r2SCAN predicts that the (001) facet of scheelite-type yttrium vanadate (5.6 Å film) has a mean nearest-neighbour distance of 1.805 Å, a film thickness t from the outermost nuclear positions of 4.576 Å and a minimum interatomic distance of 1.693 Å.
PBE+D3(BJ) gives HfZrNbS₆ (space group No. 8) a ΔE_f of -1.48 eV/atom.